DFT results

DFT-r2SCAN predicts that Ca₄Se₃ in R3̄m has a mass per unit volume of 3.25 g/cm³, a formation energy with respect to competing phases of 47 meV per atom, a cohesion energy of 4.22 eV/atom and an electronic density of states at the Fermi level N(EF) of 0.13 per eV per atom.